DFT results

According to r2SCAN meta-GGA, KAuCl2 [P63/mmc] has a formation energy of -1.25 eV per atom.
At the HSE06 hybrid DFT level, ordered In0.625Al0.375Sb [Cm] shows a lowest optical phonon at the zone centre (negative if imaginary) of 32.94 cm⁻¹.
According to DFT-LDA, ordered TiS0.5Se1.5 [Pm] (uniaxial strain ε = +3% along [100]) has a calculated band gap of 0.00 eV.
At the r2SCAN meta-GGA level, ordered Cs0.5RbNa1.5As [R-3m] (remark: without LO-TO splitting) shows a highest zone-center phonon frequency of 276 cm⁻¹.
According to GGA-PBEsol, Lu2ScSn3O6 [C2/m] has a lattice constant a of 5.706 Å, a lattice constant b of 9.874 Å, a lattice constant c of 6.995 Å, a density of 7.418 g/cm³, a mean distance to the nearest neighbour of 2.181 Å and a β of the conventional cell of 105.8 °.
At the r2SCAN meta-GGA level, LuIn3GaN5 [R3m] shows a hole mass (harmonic mean over directions) of 0.529 m_e.
At the HSE06 hybrid DFT level, ordered PbS0.25Se0.75 [Pmmm] (remark: doubtful) shows a hole mass (harmonic mean over directions) of 0.127 m_e.
According to r2SCAN meta-GGA, AgIn2 [Fm-3m] has a density of 7.745 g/cm³, a mean distance to the nearest neighbour of 2.864 Å, a lattice constant a of 6.615 Å and a mean distance from the Ag site to its 8 nearest neighbours of 2.864 Å.
At the HSE06 hybrid DFT level, zincblende Si0.5Ge0.5 [F-43m] (uniaxial strain ε = +2.4% along [001]) shows a density of 3.865 g/cm³, a mean distance to the nearest neighbour of 2.414 Å, a shortest distance from Ge to its first shell of neighbours of 2.414 Å, a longest distance from Ge to its first shell of neighbours of 2.414 Å and a mean transverse strain of -0.595 %.
At the TM level, CeTaSbO [P4/nmm] shows a net magnetic moment of 0.17 μB per atom.
At the DFT-LDA level, MnFe2Si [Fm-3m] (remark: without LO-TO splitting) shows a highest zone-center phonon frequency of 356 cm⁻¹.
According to DFT-LDA, ZrTi3N4 [Pmmm] has a density of states within about 0.2 eV of the Fermi level of 0.392 states/eV per atom.
At the r2SCAN meta-GGA level, BaSrAuAg [F-43m] shows a density of 7.162 g/cm³, a mean distance to the nearest neighbour of 3.417 Å, a lattice constant a of 7.891 Å and a mean distance from the Au site to its 8 nearest neighbours of 3.417 Å.
According to GGA-PBEsol, Mg2CdS2Se [Cmc21] has a static dielectric constant of 7.8.
At the GGA-PBEsol level, ordered HgSe0.75Te0.25 [P3m1] shows a shear modulus (Hill average) of 13.34 GPa, a Young's modulus (Hill average) of 36.62 GPa, an elastic constant C11 of 66.60 GPa, an elastic constant C12 of 42.47 GPa, an elastic constant C13 of 33.77 GPa and an elastic constant C33 of 78.66 GPa.
At the r2SCAN meta-GGA level, gamma-titanium monoaluminide (uniaxial strain ε = -3% along [001]) shows a volume of 15.9 Å³ per atom.
According to GGA-PBEsol, Ti4IrZn [P4/mmm] (remark: without LO-TO splitting) has a highest zone-center phonon frequency of 332 cm⁻¹.
According to SevenNet-0 (machine-learned potential), iron digermanide [P42/mnm] has a volume of 16.7 Å³ per atom.
According to HISS, TiNbCN [P21/m] has a calculated band gap of 0.00 eV.
At the AM05 level, SrAg2GaSn [I4mm] shows a volume of 23.1 Å³ per atom.
At the DSH level, GaSCl [R3m] (same cell size and shape as AlSCl) shows a calculated smallest direct gap of 5.039 eV.
According to PET-OMat-S (machine-learned potential), YZrPt [P4/nmm] has a shear modulus (Hill average) of 23.60 GPa, a Young's modulus (Hill average) of 64.76 GPa, an elastic constant C11 of 109.2 GPa, an elastic constant C12 of 50.65 GPa, an elastic constant C13 of 82.53 GPa and an elastic constant C33 of 151.6 GPa.
According to MACE-MPA-0 (machine-learned potential), Sc4AlC2Sb [P-6m2] has a lowest optical phonon at the zone centre (negative if imaginary) of 64.20 cm⁻¹.
According to r2SCAN meta-GGA, CoMn3B2 [Fmm2] (same cell size and shape as PdMn3B2) (remark: doubtful: two programs disagree under PBEsol) has a net magnetic moment of 1.86 μB per atom.